## rocksalt LaSb in Fm3̄m, (001) biaxial strain, ε = +1%
PBEsol results
mean Fermi velocity: 5.943 10⁵ m/s
energy relative to the unstrained cell: 3.186 meV/atom
mean in-plane stress, positive in tension: 1.450 GPa

## 4H-Ag in P63/mmc, started as P63/mmc
r2SCAN results
remark: doubtful
mean Fermi velocity: 14.39 10⁵ m/s

## rhombohedral MgGePBi in R3m, +0.8% [11̄00] uniaxial strain
PBE+D3(BJ) results
mean Fermi velocity: 7.504 10⁵ m/s

## GaAlNAs in R3m, on the lattice of GaAlNSb
rev-vdW-DF2 results
remark: doubtful
mean Fermi velocity: 7.954 10⁵ m/s

## hexagonal TlPb₂ in P6/mmm
revPBE results
remark: doubtful
mean Fermi velocity: 9.227 10⁵ m/s

## NiAs-type CrAs
r2SCAN results
remark: doubtful
mean Fermi velocity: 4.905 10⁵ m/s

## cubic Ni₃Si in Pm3̄m, (001) biaxial strain, ε = -1%
PBEsol results
mean Fermi velocity: 1.698 10⁵ m/s
energy relative to the unstrained cell: 2.359 meV/atom
mean in-plane stress, positive in tension: -3.676 GPa

## HfZrN2 in P-6m2
rVV10 results
remark: doubtful
mean Fermi velocity: 4.594 10⁵ m/s

## Heusler Co2FeIn in Fm-3m
PBEsol results
mean Fermi velocity: 5.586 10⁵ m/s
largest spin moment on one atom: 2.776 μB

## trigonal Ag₃In in P3̄m1, (0001) biaxial strain, ε = +2.4%
r2SCAN results
remark: doubtful
mean Fermi velocity: 11.45 10⁵ m/s
energy relative to the unstrained cell: 8.872 meV/atom

## trigonal WMoN₂ in P3m1
PBE results
remark: doubtful
mean Fermi velocity: 3.112 10⁵ m/s

## cubic Mg in Im3̄m
PBEsol+SOC results
remark: doubtful
mean Fermi velocity: 10.97 10⁵ m/s